Relaxed structures from a DFT study of Si on P's site at the P core of the perfect 60° dislocation in GaP (F-43m)

They can include metastable forms and reference structures, such as a clean host or a free molecule. Learned potentials proposed many of the starting structures, and made any amorphous part.

The defect in the dipole's cell (Ga288P287Si, net moment 1 μB), relaxed in r2SCAN:
576
Lattice="18.2202 -18.9769 -0.8794 21.7806 18.9769 0.4988 0 0 15.4207" pbc="T T T"
P 23.834 -0.406 -0.2
P 22.109 -3.554 0.025
Ga 17.598 -2.759 0.022
Ga 24.329 -2.745 0.024
Ga 22.275 -5.92 0.14
P 15.44 -3.588 0.114
P 19.863 -16.2 0.181
Ga 15.504 -15.422 0.232
Ga 22.143 -15.4 0.185
P 22.298 -13.027 0.217
Ga 24.565 -12.255 0.242
Ga 17.861 -12.245 0.239
P 17.899 -9.881 0.246
P 24.617 -9.861 0.224
Ga 20.113 -9.079 0.209
P 20.056 -6.712 0.158
P 26.876 -6.629 0.202
Ga 15.614 -5.945 0.22
P 29.171 -3.277 0.176
P 10.531 -0.869 0.173
P 15.65 -13.061 0.293
Ga 26.871 -9.048 0.265
Ga 29.134 -5.732 0.261
Ga 11.172 -3.138 0.298
Ga 13.513 -9.126 0.358
P 13.451 -6.79 0.37
P 11.321 -9.914 0.468
Ga 9.104 -6.298 0.507
Ga 31.642 -2.621 0.453
P 9.092 -4.04 0.56
P 38.93 -0.416 0.618
Ga 34.59 0.413 0.631
P 6.863 -6.837 0.657
P 32.289 -0.312 0.656
Ga 4.976 -2.75 0.805
P 35.067 2.752 0.789
Ga 33.113 6.748 0.912
P 5.446 -0.402 0.98
Ga 1.21 0.427 1.004
Ga 30.894 3.793 0.958
P 30.888 6.093 1.015
Ga 7.687 0.407 1.052
P 8.436 2.703 1.078
Ga 28.648 9.833 1.105
P 28.731 3.016 1.161
P 10.868 5.808 1.239
Ga 26.483 6.796 1.211
P 13.13 9.102 1.246
P 26.44 9.116 1.212
Ga 10.87 3.371 1.276
P 24.324 5.939 1.315
Ga 13.123 6.682 1.305
P 19.871 9.082 1.333
Ga 15.391 9.889 1.31
Ga 22.089 9.886 1.304
P 22.146 12.249 1.323
P 15.455 12.277 1.307
Ga 17.729 13.041 1.345
Ga 24.359 13.07 1.28
P 24.532 15.429 1.349
P 15.612 2.741 1.449
Ga 24.462 3.588 1.381
P 17.689 5.92 1.376
Ga 19.91 6.716 1.367
P 17.934 15.407 1.396
Ga 20.221 16.219 1.405
P 22.304 2.753 1.473
Ga 17.835 3.551 1.465
P 13.777 -0.477 1.677
P 20.507 -0.415 1.711
P 27.152 -0.334 1.715
Ga 15.97 0.385 1.662
Ga 22.682 0.407 1.688
Ga 20.934 -2.761 1.924
Ga 29.09 0.844 1.886
P 18.743 -3.564 1.962
P 25.567 -3.499 1.993
Ga 14.303 -2.802 2.022
Ga 27.829 -2.635 2.032
P 16.55 -16.228 2.146
Ga 18.791 -15.399 2.117
Ga 21.189 -12.233 2.145
P 21.238 -9.862 2.138
Ga 23.476 -9.072 2.141
P 16.732 -6.734 2.141
P 23.44 -6.693 2.083
Ga 18.923 -5.925 2.078
Ga 25.678 -5.877 2.107
Si 9.325 -0.87 2.138
P 18.952 -13.034 2.159
Ga 14.59 -12.249 2.234
P 27.995 -9.886 2.215
Ga 16.799 -9.09 2.178
P 30.268 -6.596 2.219
P 14.608 -9.907 2.265
Ga 12.338 -6.026 2.312
Ga 32.563 -5.872 2.348
P 12.198 -3.686 2.311
Ga 10.22 -9.18 2.423
P 32.729 -3.491 2.389
Ga 35.08 -2.747 2.449
P 10.181 -6.872 2.47
Ga 8.236 -3.002 2.458
Ga 5.856 -5.965 2.602
P 35.612 -0.417 2.551
Ga 37.892 0.403 2.551
Ga 31.365 0.666 2.622
P 6.005 -3.626 2.66
Ga 34.09 3.625 2.737
P 34.171 5.956 2.819
P 2.261 -0.392 2.927
P 31.89 2.946 2.854
Ga 4.569 0.412 2.977
P 5.022 2.765 2.993
Ga 7.354 3.511 3.021
Ga 29.793 6.821 2.969
P 29.765 9.132 3.017
Ga 27.651 3.766 3.106
P 7.464 5.902 3.065
P 27.592 6.079 3.126
Ga 9.744 6.668 3.144
Ga 23.228 6.738 3.246
P 16.523 9.095 3.247
P 23.184 9.095 3.224
Ga 25.377 9.917 3.154
Ga 12.01 9.952 3.153
P 25.423 12.26 3.184
P 12.175 2.687 3.26
P 25.569 2.801 3.316
Ga 14.427 3.538 3.337
P 14.307 5.92 3.256
P 21.033 5.927 3.3
Ga 16.551 6.717 3.29
Ga 18.766 9.879 3.26
P 18.833 12.247 3.269
Ga 21.075 13.05 3.262
P 21.283 15.412 3.321
Ga 23.532 16.248 3.303
P 18.994 2.758 3.417
Ga 21.187 3.566 3.386
P 17.173 -0.413 3.615
Ga 12.628 0.36 3.562
Ga 19.355 0.404 3.6
Ga 25.98 0.472 3.597
P 23.835 -0.404 3.654
P 15.447 -3.595 3.948
P 22.11 -3.553 3.878
Ga 17.602 -2.758 3.866
Ga 24.33 -2.743 3.878
P 19.868 -16.2 4.034
Ga 22.15 -15.395 4.037
P 20.057 -6.712 4.012
Ga 22.276 -5.92 3.995
P 29.171 -3.276 4.031
P 10.514 -0.613 3.984
Ga 15.503 -15.42 4.085
P 15.65 -13.059 4.146
P 22.3 -13.024 4.072
Ga 24.567 -12.252 4.102
Ga 17.861 -12.244 4.093
P 17.9 -9.88 4.1
P 24.619 -9.859 4.08
Ga 20.114 -9.078 4.063
Ga 26.872 -9.045 4.124
P 26.877 -6.628 4.059
Ga 15.619 -5.95 4.067
Ga 29.135 -5.731 4.117
Ga 13.515 -9.129 4.203
P 13.456 -6.795 4.206
P 11.324 -9.912 4.324
Ga 11.112 -2.91 4.284
Ga 31.642 -2.621 4.308
Ga 9.082 -6.107 4.413
P 6.871 -6.78 4.523
P 9.025 -3.801 4.491
P 38.936 -0.414 4.469
P 32.288 -0.311 4.511
Ga 34.589 0.414 4.485
Ga 5.087 -2.727 4.622
P 35.067 2.753 4.644
P 5.84 -0.44 4.775
Ga 1.216 0.425 4.848
Ga 30.892 3.795 4.814
Ga 33.111 6.75 4.767
P 30.887 6.095 4.872
Ga 8.431 0.362 4.996
P 8.581 2.717 4.954
P 28.73 3.016 5.018
Ga 28.662 9.879 4.964
Ga 10.955 3.433 5.144
P 10.897 5.85 5.1
Ga 26.491 6.815 5.067
P 13.14 9.119 5.103
P 26.454 9.14 5.07
Ga 24.385 13.081 5.128
Ga 24.466 3.597 5.237
P 17.696 5.931 5.232
P 24.332 5.95 5.171
Ga 13.145 6.707 5.164
Ga 19.917 6.724 5.223
P 19.88 9.09 5.188
Ga 15.399 9.899 5.166
Ga 22.098 9.894 5.158
P 15.461 12.285 5.162
P 22.166 12.258 5.176
Ga 17.734 13.045 5.199
P 17.939 15.41 5.25
P 24.61 15.439 5.187
P 15.625 2.754 5.306
P 22.309 2.759 5.329
Ga 17.844 3.563 5.323
Ga 20.227 16.221 5.257
P 13.873 -0.475 5.475
Ga 16.028 0.402 5.508
Ga 22.684 0.412 5.543
P 20.51 -0.41 5.565
P 27.151 -0.333 5.571
Ga 29.088 0.845 5.748
P 18.742 -3.561 5.811
P 25.567 -3.497 5.848
Ga 20.934 -2.757 5.776
P 23.44 -6.692 5.938
Ga 18.924 -5.923 5.931
Ga 14.337 -2.805 5.861
Ga 27.828 -2.634 5.888
P 16.551 -16.228 5.997
Ga 18.792 -15.398 5.965
P 18.952 -13.033 6.012
Ga 21.189 -12.233 5.999
P 21.238 -9.861 5.992
Ga 16.799 -9.089 6.031
Ga 23.477 -9.071 5.997
P 16.733 -6.733 5.992
Ga 25.678 -5.876 5.963
Ga 14.59 -12.247 6.086
P 14.608 -9.904 6.115
P 27.996 -9.885 6.073
P 30.268 -6.595 6.075
Ga 12.359 -6.04 6.144
P 12.247 -3.712 6.138
Ga 32.563 -5.872 6.204
P 32.73 -3.491 6.243
Ga 10.217 -9.16 6.263
P 10.187 -6.848 6.308
Ga 35.08 -2.748 6.3
P 35.613 -0.418 6.402
Ga 37.892 0.403 6.398
Ga 5.841 -5.965 6.48
Ga 8.137 -2.974 6.51
Ga 31.365 0.666 6.477
P 5.93 -3.621 6.576
Ga 34.09 3.626 6.591
P 2.334 -0.397 6.725
Ga 4.683 0.392 6.701
P 31.89 2.946 6.708
P 34.171 5.958 6.671
P 5.053 2.754 6.821
Ga 29.793 6.829 6.822
Ga 7.382 3.493 6.888
P 7.476 5.891 6.909
P 29.767 9.142 6.869
P 8.801 -0.725 6.997
Ga 27.652 3.771 6.961
P 27.594 6.084 6.98
Ga 9.75 6.669 7.006
Ga 25.376 9.919 7.013
Ga 12.011 9.953 7.011
P 12.179 2.646 7.109
P 14.307 5.911 7.113
Ga 16.549 6.715 7.148
Ga 23.229 6.74 7.102
P 16.524 9.095 7.102
P 23.184 9.096 7.081
Ga 18.767 9.88 7.115
P 18.838 12.249 7.122
P 25.412 12.261 7.05
Ga 21.082 13.052 7.111
Ga 23.565 16.249 7.124
P 25.57 2.805 7.172
Ga 14.419 3.523 7.198
Ga 21.188 3.568 7.243
P 21.035 5.93 7.156
P 21.305 15.415 7.162
Ga 12.647 0.284 7.301
P 18.997 2.761 7.274
P 17.186 -0.411 7.477
P 23.832 -0.401 7.512
Ga 19.364 0.407 7.461
Ga 25.978 0.475 7.453
P 22.109 -3.549 7.732
Ga 17.61 -2.757 7.721
Ga 24.329 -2.74 7.733
Ga 22.274 -5.916 7.848
P 15.458 -3.595 7.803
P 19.875 -16.204 7.875
Ga 15.504 -15.421 7.935
Ga 22.159 -15.413 7.874
P 22.303 -13.035 7.918
Ga 24.57 -12.263 7.949
Ga 17.86 -12.243 7.945
P 24.619 -9.866 7.932
Ga 20.113 -9.076 7.915
P 20.057 -6.709 7.865
P 26.876 -6.629 7.915
Ga 15.625 -5.949 7.92
P 29.171 -3.277 7.887
P 15.651 -13.062 7.996
P 17.9 -9.88 7.953
Ga 26.871 -9.048 7.981
Ga 29.134 -5.732 7.973
P 10.71 -0.706 8.046
Ga 13.518 -9.129 8.055
P 13.462 -6.796 8.055
Ga 11.205 -2.973 8.105
P 11.322 -9.904 8.167
Ga 31.642 -2.622 8.163
Ga 9.102 -6.15 8.274
P 38.956 -0.416 8.301
Ga 34.589 0.411 8.336
P 6.879 -6.788 8.382
P 9.104 -3.859 8.387
P 32.289 -0.313 8.365
Ga 4.988 -2.743 8.532
P 35.069 2.748 8.494
Ga 33.111 6.756 8.616
P 5.547 -0.418 8.727
Ga 1.25 0.42 8.657
Ga 30.893 3.796 8.668
P 30.888 6.097 8.724
Ga 7.861 0.344 8.832
P 8.496 2.66 8.836
Ga 28.662 9.873 8.821
P 28.732 3.017 8.872
Ga 26.49 6.814 8.923
P 26.454 9.138 8.926
Ga 10.913 3.352 8.991
P 10.88 5.8 8.951
P 24.33 5.949 9.027
Ga 13.127 6.683 9.017
P 13.133 9.103 8.958
P 19.874 9.086 9.044
Ga 15.392 9.891 9.02
Ga 22.091 9.889 9.015
P 15.458 12.279 9.016
P 22.15 12.252 9.035
Ga 24.363 13.074 8.993
Ga 24.465 3.596 9.093
P 17.692 5.925 9.088
Ga 19.912 6.72 9.079
Ga 17.733 13.043 9.051
P 17.943 15.409 9.098
P 24.542 15.432 9.063
Ga 20.234 16.221 9.096
P 15.619 2.743 9.163
P 22.307 2.759 9.186
Ga 17.837 3.557 9.178
P 13.864 -0.493 9.313
P 20.505 -0.411 9.43
P 27.151 -0.332 9.426
Ga 16.015 0.387 9.364
Ga 22.68 0.411 9.404
Ga 20.936 -2.757 9.634
Ga 29.091 0.844 9.597
P 18.746 -3.561 9.669
P 25.565 -3.496 9.704
Ga 14.347 -2.807 9.72
Ga 27.828 -2.633 9.743
P 16.552 -16.229 9.847
Ga 18.793 -15.402 9.811
Ga 21.188 -12.235 9.844
P 21.236 -9.862 9.843
Ga 23.473 -9.068 9.845
P 16.736 -6.734 9.848
P 23.437 -6.689 9.79
Ga 18.926 -5.923 9.787
Ga 25.676 -5.875 9.818
P 18.951 -13.035 9.863
Ga 14.594 -12.255 9.938
P 27.994 -9.898 9.926
Ga 16.802 -9.091 9.886
P 30.267 -6.6 9.93
P 14.614 -9.914 9.963
Ga 12.371 -6.061 10.008
P 12.269 -3.742 10.004
Ga 10.223 -9.183 10.12
Ga 32.562 -5.875 10.058
P 32.731 -3.494 10.096
P 10.2 -6.875 10.17
Ga 35.083 -2.749 10.151
P 35.619 -0.419 10.25
Ga 37.901 0.401 10.237
Ga 5.84 -5.974 10.334
Ga 31.367 0.664 10.33
P 5.935 -3.633 10.43
Ga 8.147 -2.982 10.352
Ga 34.093 3.619 10.44
P 34.175 5.949 10.515
P 2.218 -0.392 10.614
Ga 4.493 0.428 10.637
P 31.892 2.943 10.56
P 8.779 -0.719 10.734
P 5.011 2.765 10.694
Ga 7.353 3.499 10.749
Ga 29.793 6.822 10.677
P 29.768 9.133 10.725
Ga 27.651 3.767 10.815
P 7.46 5.894 10.77
P 27.593 6.08 10.835
Ga 9.744 6.648 10.855
P 23.18 9.092 10.936
Ga 12.007 9.945 10.865
Ga 25.373 9.914 10.868
P 25.408 12.256 10.905
P 12.161 2.621 10.96
P 25.569 2.802 11.026
Ga 14.399 3.51 11.047
P 14.296 5.898 10.967
P 21.03 5.925 11.012
Ga 16.539 6.706 11.001
Ga 23.225 6.736 10.957
P 16.516 9.086 10.957
Ga 18.758 9.873 10.97
P 18.825 12.242 10.978
Ga 21.065 13.046 10.97
P 21.266 15.409 11.025
Ga 23.508 16.245 11.001
Ga 12.608 0.255 11.131
P 18.989 2.756 11.131
Ga 21.182 3.564 11.099
P 17.16 -0.416 11.346
Ga 19.344 0.402 11.324
Ga 25.978 0.472 11.309
P 23.831 -0.403 11.368
P 22.106 -3.552 11.591
Ga 17.613 -2.758 11.58
Ga 24.327 -2.743 11.59
P 19.853 -16.198 11.738
Ga 22.13 -15.388 11.737
P 20.054 -6.712 11.724
Ga 22.273 -5.92 11.705
P 15.465 -3.596 11.664
P 29.173 -3.277 11.741
Ga 15.508 -15.423 11.793
P 22.292 -13.017 11.775
Ga 17.862 -12.246 11.802
Ga 24.557 -12.238 11.797
P 17.898 -9.881 11.811
P 24.613 -9.85 11.783
Ga 20.113 -9.08 11.772
Ga 26.871 -9.048 11.831
P 26.877 -6.629 11.768
Ga 15.629 -5.951 11.779
Ga 29.135 -5.732 11.826
P 15.65 -13.06 11.856
Ga 13.529 -9.155 11.907
P 13.48 -6.83 11.905
Ga 11.182 -2.958 11.932
P 10.657 -0.687 11.898
P 11.336 -9.94 12.01
Ga 31.647 -2.621 12.017
Ga 9.1 -6.167 12.12
P 6.876 -6.8 12.235
P 9.096 -3.875 12.227
P 38.907 -0.416 12.17
P 32.297 -0.312 12.218
Ga 34.6 0.412 12.19
Ga 4.968 -2.753 12.373
P 35.07 2.752 12.351
Ga 1.171 0.433 12.541
Ga 30.893 3.788 12.521
Ga 33.117 6.728 12.464
P 5.498 -0.426 12.569
Ga 7.826 0.297 12.588
P 30.889 6.087 12.577
P 8.467 2.63 12.682
P 28.731 3.012 12.725
Ga 28.661 9.861 12.674
Ga 10.879 3.324 12.832
P 10.871 5.782 12.806
Ga 26.487 6.808 12.777
P 13.128 9.094 12.813
P 26.45 9.131 12.78
Ga 24.354 13.066 12.846
Ga 24.463 3.592 12.947
P 17.683 5.916 12.943
P 24.328 5.945 12.881
Ga 13.117 6.67 12.869
Ga 19.905 6.712 12.934
P 19.867 9.079 12.898
Ga 15.387 9.884 12.876
Ga 22.084 9.883 12.869
P 22.141 12.246 12.889
P 15.452 12.273 12.872
Ga 17.725 13.038 12.909
P 24.526 15.424 12.913
P 15.599 2.731 13.017
P 22.306 2.755 13.04
Ga 17.823 3.546 13.034
P 17.927 15.405 12.959
Ga 20.21 16.217 12.963
P 13.785 -0.502 13.215
Ga 15.962 0.373 13.232
P 20.501 -0.414 13.285
P 27.152 -0.335 13.28
Ga 22.677 0.408 13.258
Ga 29.094 0.839 13.445
P 18.739 -3.562 13.533
Ga 20.931 -2.761 13.493
P 23.439 -6.692 13.648
Ga 18.922 -5.924 13.647
P 25.567 -3.499 13.558
Ga 14.349 -2.807 13.578
Ga 27.829 -2.636 13.597
P 16.549 -16.228 13.711
Ga 18.789 -15.4 13.68
P 18.951 -13.035 13.724
Ga 21.187 -12.233 13.71
P 21.236 -9.862 13.703
Ga 16.798 -9.09 13.746
Ga 23.474 -9.071 13.706
P 16.73 -6.732 13.712
Ga 25.677 -5.878 13.672
Ga 14.591 -12.25 13.801
P 14.607 -9.906 13.836
P 27.993 -9.894 13.778
P 30.266 -6.599 13.784
Ga 12.377 -6.103 13.842
P 12.286 -3.786 13.796
Ga 32.56 -5.875 13.914
Ga 10.231 -9.234 13.955
P 10.217 -6.941 13.985
P 32.728 -3.493 13.954
Ga 35.078 -2.749 14.014
P 35.612 -0.418 14.116
Ga 37.89 0.403 14.117
Ga 5.826 -5.999 14.183
Ga 8.101 -3.047 14.18
Ga 31.369 0.664 14.183
P 5.894 -3.66 14.272
Ga 34.093 3.623 14.302
P 31.892 2.944 14.417
P 34.171 5.955 14.382
P 2.193 -0.39 14.463
Ga 4.457 0.441 14.473
P 4.996 2.776 14.54
Ga 29.791 6.808 14.529
P 8.58 -0.75 14.566
Ga 7.328 3.533 14.57
P 7.45 5.918 14.607
P 29.766 9.116 14.576
Ga 27.65 3.76 14.669
P 27.59 6.072 14.689
Ga 9.737 6.655 14.7
Ga 12.006 9.947 14.717
Ga 25.365 9.904 14.721
P 12.129 2.615 14.833
P 14.288 5.889 14.822
Ga 23.222 6.73 14.811
P 16.513 9.08 14.812
P 23.174 9.086 14.789
Ga 18.756 9.869 14.826
P 18.824 12.239 14.834
P 25.395 12.244 14.757
Ga 21.064 13.044 14.826
P 25.567 2.798 14.881
Ga 14.391 3.499 14.906
P 21.028 5.921 14.865
Ga 16.534 6.699 14.857
P 21.264 15.408 14.882
Ga 23.506 16.244 14.857
P 18.988 2.752 14.982
Ga 21.182 3.56 14.952
Ga 12.59 0.279 15.096
P 17.15 -0.417 15.197
Ga 19.339 0.399 15.176
Ga 25.98 0.469 15.161
